Computed values

We ran DFT-r2SCAN on Zr_Rh at the Σ3 (112)[1-10] STGB in CsCl-type RhAl (most stable site, one solute atom per 0.87 nm²) and found that its r_min(Zr–Al) measured from the solute is 2.65 angstrom, its r_min(Zr–Rh) measured from the solute is 2.88 angstrom, its net Bader charge of the Zr solute is 1.07 e and its Voronoi polyhedral volume of the Zr solute atom is 15.4 Å3.